Simulation summary

crystal & symmetry & case & method & remark & result \\
\hline
cubic Y$_2$O$_3$ & - & vacancy–Si defect pair (V$_{\mathrm{O}}$–Si$_{\mathrm{Y}}$), charge -3, C1 symmetry, local vibrational mode: the only one, mainly a stretch of O-Si & r²SCAN & - & share of the mode's kinetic energy (on an O 1.77 Å from the defect's Si) 0.68; share of the mode's kinetic energy (on the defect's Si) 0.19 \\
wurtzite GaN & P63mc & B on Ga's site next to Sc on Ga's site, charge 0, Cs symmetry, local vibrational mode: the 4th highest of 6, in a phonon gap & r²SCAN & - & share of the mode's kinetic energy (on the defect's B) 0.22; share of the mode's kinetic energy (on an N 1.64 Å from the defect's B) 0.18; share of the mode's kinetic energy (on an N 1.65 Å from the defect's B) 0.17; share of the mode's kinetic energy (on an N 1.75 Å from the defect's B) 0.13; share of the mode's kinetic energy (on an N 1.61 Å from the defect's B) 0.11; angle of the motion from the c axis (for the defect's B) 87 degrees \\
4H-SiC & P63mc & Cl on C's site next to P on Si's site, 4H polytype, charge +1, Cs symmetry, local vibrational mode: the highest of 3, mostly of atoms other than the defect's P, in a phonon gap & r²SCAN & - & share of the mode's kinetic energy (on a C 1.81 Å from the defect's P, the higher in share of 2 such) 0.59; share of the mode's kinetic energy (on a Si 2.47 Å from the defect's P) 0.12; share of the mode's kinetic energy (on a C 1.81 Å from the defect's P, the lower in share of 2 such) 0.04; share of the mode's kinetic energy (on the defect's P) 0.04 \\
w-AlN & - & N–B defect pair (N$_{\mathrm{i}}$–B$_{\mathrm{Al}}$), charge -1, Cs symmetry, local vibrational mode: the highest of 3, shared by the defect's N and B & r²SCAN & - & share of the mode's kinetic energy (on the defect's N) 0.51; share of the mode's kinetic energy (on the defect's B) 0.32; share of the mode's kinetic energy (on an N 1.49 Å from the defect's N) 0.14; angle of the motion from the c axis (for the defect's N) 73 degrees \\
HfO2 & Pca21 & Sr on Hf's site next to interstitial H, charge -3, C1 symmetry, local vibrational mode: the highest of 3 & r²SCAN & - & share of the mode's kinetic energy (on the defect's H) 0.98 \\
ordered Hf$_{0.5}$Zr$_{0.5}$O$_2$ & No. 7 & Si–N defect pair (Si$_{\mathrm{Hf}}$–N$_{\mathrm{O}}$), polar orthorhombic phase, Hf and Zr in alternate (001) planes, charge +2, at a 4-fold site of O, C1 symmetry, local vibrational mode: the 3rd highest of 4, mainly a stretch of O-Si & r²SCAN & - & share of the mode's kinetic energy (on an O 1.65 Å from the defect's Si) 0.47; share of the mode's kinetic energy (on the defect's Si) 0.34; share of the mode's kinetic energy (on an O 1.66 Å from the defect's Si) 0.09 \\
cubic GaAs & - & vacancy–C defect pair (V$_{\mathrm{As}}$–C$_{\mathrm{As}}$), charge 0, C1 symmetry, local vibrational mode: the 2nd highest of 3 & r²SCAN & - & share of the mode's kinetic energy (on the defect's C) 0.94; share of the mode's kinetic energy (on a Ga 2.06 Å from the defect's C, the higher in share of 2 such) 0.03; share of the mode's kinetic energy (on a Ga 2.06 Å from the defect's C, the lower in share of 2 such) 0.03; angle of the motion from a ⟨110⟩ direction (for the defect's C) 5 degrees \\
sinoite (Si$_2$N$_2$O) & - & O–B defect pair (O$_{\mathrm{N}}$–B$_{\mathrm{Si}}$), charge 0, C1 symmetry, local vibrational mode: the 2nd highest of 2, in a phonon gap & r²SCAN & may lie within the host's longitudinal optical band & share of the mode's kinetic energy (on a nearby Si, the higher in share of 2 such) 0.23; share of the mode's kinetic energy (on an O 1.38 Å from the defect's B) 0.20; share of the mode's kinetic energy (on an N 1.48 Å from the defect's B) 0.11; share of the mode's kinetic energy (on the defect's B) 0.11; share of the mode's kinetic energy (on a nearby Si, the lower in share of 2 such) 0.09; share of the mode's kinetic energy (on an N 1.50 Å from the defect's B) 0.08 \\
zinc-blende InP & F-43m & Mg on In's site next to P on In's site, charge +1, Cs symmetry, local vibrational mode: the 5th highest of 12 found about its light atoms & r²SCAN & further local modes may be missing; may lie within the host's longitudinal optical band & share of the mode's kinetic energy (on the defect's Mg) 0.31; share of the mode's kinetic energy (on a P 2.55 Å from the defect's Mg) 0.18; share of the mode's kinetic energy (on a P 2.50 Å from the defect's Mg, the higher in share of 2 such) 0.13; share of the mode's kinetic energy (on a P 2.50 Å from the defect's Mg, the lower in share of 2 such) 0.12; share of the mode's kinetic energy (on the defect's P) 0.02; angle of the motion from a ⟨100⟩ direction (for the defect's Mg) 23 degrees \\
m-ZrO$_2$ & - & N replacing O (N$_{\mathrm{O}}$), charge +2, at a 3-fold site of O, C1 symmetry, local vibrational mode: the only one, mainly a stretch of O-N & r²SCAN & - & share of the mode's kinetic energy (on the defect's N) 0.55; share of the mode's kinetic energy (on an O 1.39 Å from the defect's N) 0.44 \\
B3 AlAs & - & O–C defect pair (O$_{\mathrm{As}}$–C$_{\mathrm{As}}$), charge 0, Cs symmetry, local vibrational mode: the 12th highest of 12 found about its light atoms, in a phonon gap & r²SCAN & further local modes may be missing & share of the mode's kinetic energy (on an Al 1.94 Å from the defect's O, the higher in share of 2 such) 0.21; share of the mode's kinetic energy (on an Al 1.94 Å from the defect's O, the lower in share of 2 such) 0.18; share of the mode's kinetic energy (on the defect's O) 0.11; share of the mode's kinetic energy (on a nearby As, the highest in share of 4 such) 0.10; share of the mode's kinetic energy (on an Al 1.93 Å from the defect's O) 0.05; share of the mode's kinetic energy (on a nearby As, the 2nd highest in share of 4 such) 0.03 \\
zircon-type HfSiO$_4$ & - & H–Ti defect pair (H$_{\mathrm{i}}$–Ti$_{\mathrm{Hf}}$), charge 0, C1 symmetry, local vibrational mode: the 3rd highest of 3, a bend or wag of H across its bond to O, in a phonon gap & r²SCAN & - & share of the mode's kinetic energy (on the defect's H) 0.63; share of the mode's kinetic energy (on an O 0.98 Å from the defect's H) 0.15; share of the mode's kinetic energy (on a nearby Si) 0.08; angle of the motion from the c axis (for the defect's H) 29 degrees \\
bixbyite In$_2$O$_3$ & - & Si–Mg defect pair (Si$_{\mathrm{In}}$–Mg$_{\mathrm{In}}$), charge 0, C1 symmetry, local vibrational mode: the 5th highest of 6 found about its light atoms, mostly of atoms other than the defect's Si and Mg, in a phonon gap & r²SCAN & the structure may be metastable in r2SCAN; further local modes may be missing; may lie within the host's longitudinal optical band & share of the mode's kinetic energy (on a nearby O, the higher in share of 2 such) 0.26; share of the mode's kinetic energy (on a nearby O, the lower in share of 2 such) 0.09; share of the mode's kinetic energy (on the defect's Mg) 0.06; share of the mode's kinetic energy (on an O 2.14 Å from the defect's Mg) 0.05; share of the mode's kinetic energy (on an O 1.70 Å from the defect's Si) 0.04; share of the mode's kinetic energy (on an O 1.67 Å from the defect's Si) 0.04 \\
rocksalt MgO & - & vacancy–B defect pair (V$_{\mathrm{O}}$–B$_{\mathrm{Mg}}$), charge +1, Cs symmetry, local vibrational mode: the 2nd highest of 2 & r²SCAN & - & share of the mode's kinetic energy (on the defect's B) 0.55; share of the mode's kinetic energy (on an O 1.43 Å from the defect's B, the higher in share of 2 such) 0.20; share of the mode's kinetic energy (on an O 1.43 Å from the defect's B, the lower in share of 2 such) 0.20; angle of the motion from a ⟨111⟩ direction (for the defect's B) 11 degrees \\
zincblende Si$_{0.5}$Ge$_{0.5}$ & - & Sb–B defect pair (Sb$_{\mathrm{Si}}$–B$_{\mathrm{Si}}$), an ordered alloy, charge 0, Cs symmetry, local vibrational mode: the 2nd highest of 3 & r²SCAN & - & share of the mode's kinetic energy (on the defect's B) 0.92; share of the mode's kinetic energy (on a Ge 2.15 Å from the defect's B, the higher in share of 2 such) 0.03; share of the mode's kinetic energy (on a Ge 2.15 Å from the defect's B, the lower in share of 2 such) 0.03; angle of the motion from a ⟨110⟩ direction (for the defect's B) 2 degrees \\
tetragonal SrTiO3 & I4/mcm & Mg on Ti's site next to interstitial H, charge -1, Cs symmetry, local vibrational mode: the 2nd highest of 3, a bend or wag of H across its bond to O & r²SCAN & the perfect host has unstable modes in r2SCAN & share of the mode's kinetic energy (on the defect's H) 0.88; share of the mode's kinetic energy (on the defect's Mg) 0.03; share of the mode's kinetic energy (on an O 2.07 Å from the defect's Mg) 0.03; angle of the motion from the c axis (for the defect's H) 22 degrees \\
cuprite Cu$_2$O & - & H–Na defect pair (H$_{\mathrm{i}}$–Na$_{\mathrm{Cu}}$), charge +1, C1 symmetry, local vibrational mode: the highest of 6, mainly a stretch of O-H & r²SCAN & the structure may be metastable in r2SCAN & share of the mode's kinetic energy (on the defect's H) 0.94; share of the mode's kinetic energy (on an O 0.98 Å from the defect's H) 0.06; angle of the motion from a ⟨100⟩ direction (for the defect's H) 25 degrees \\
β-Ga$_2$O$_3$ & No. 12 & N–C defect pair (N$_{\mathrm{O}}$–C$_{\mathrm{O}}$), charge +1, at a 3-fold site of O, C1 symmetry, local vibrational mode: the 2nd highest of 2 & r²SCAN & may lie within the host's longitudinal optical band & share of the mode's kinetic energy (on the defect's C) 0.69; share of the mode's kinetic energy (on the defect's N) 0.22; share of the mode's kinetic energy (on a Ga 1.96 Å from the defect's C) 0.03 \\
α-SnO & P4/nmm & interstitial H next to interstitial H, charge +2, C1 symmetry, local vibrational mode: the 6th highest of 6, a bend or wag of H across its bond to O & r²SCAN & the structure may be metastable in r2SCAN & share of the mode's kinetic energy (on the defect's H with the shorter distance to its nearest O) 0.96; share of the mode's kinetic energy (on an O 0.98 Å from the defect's H) 0.02; angle of the motion from the c axis (for the defect's H with the shorter distance to its nearest O) 68 degrees \\
diamond (C) & - & C–Sn defect pair (C$_{\mathrm{i}}$–Sn$_{\mathrm{C}}$), charge -1, Cs symmetry, local vibrational mode: the 5th highest of 5 found about its light atoms, mostly of atoms other than the defect's C & r²SCAN & the defect has a further local mode, which wasn't calculated & share of the mode's kinetic energy (on a nearby C, the 3rd highest in share of 3 such) 0.02 \\
diamond-cubic Ge & Fd-3m & In on Ge's site next to P on Ge's site, at the measured lattice, charge 0, C3v symmetry, local vibrational mode: the 2nd highest of 2 & r²SCAN & - & share of the mode's kinetic energy (on the defect's P) 0.80; share of the mode's kinetic energy (on an In 2.56 Å from the defect's P) 0.06; share of the mode's kinetic energy (on a Ge 2.39 Å from the defect's P, the highest in share of 3 such) 0.03; share of the mode's kinetic energy (on a Ge 2.39 Å from the defect's P, the 2nd highest in share of 3 such) 0.03; share of the mode's kinetic energy (on a Ge 2.39 Å from the defect's P, the 3rd highest in share of 3 such) 0.03; angle of the motion from a ⟨111⟩ direction (for the defect's P) 0 degrees \\
wurtzite ZnO & P63mc & Al on Zn's site next to Na on Zn's site, charge 0, C1 symmetry, local vibrational mode: the 7th highest of 7, in a phonon gap & r²SCAN & - & share of the mode's kinetic energy (on an O 1.75 Å from the defect's Al) 0.02; angle of the motion from the c axis (for the defect's Al) 15 degrees \\
2H-WSe$_2$ & - & Ta–N defect pair (Ta$_{\mathrm{W}}$–N$_{\mathrm{Se}}$), 2H polytype, at the measured lattice, charge 0, Cs symmetry, local vibrational mode: the 3rd highest of 4 & r²SCAN & - & share of the mode's kinetic energy (on the defect's N) 0.97; angle of the motion from the c axis (for the defect's N) 89 degrees \\
cubic BAs & F-43m & Si on As's site next to interstitial H, charge 0, Cs symmetry, local vibrational mode: the 6th highest of 9, a bend or wag of H across its bonds to B and Si, in a phonon gap & r²SCAN & - & share of the mode's kinetic energy (on the defect's H) 0.75; share of the mode's kinetic energy (on a nearby As) 0.06; share of the mode's kinetic energy (on a B 1.98 Å from the defect's Si, the higher in share of 2 such) 0.03; share of the mode's kinetic energy (on the defect's Si) 0.02; share of the mode's kinetic energy (on a B 1.98 Å from the defect's Si, the lower in share of 2 such) 0.02; angle of the motion from a ⟨110⟩ direction (for the defect's H) 1 degrees \\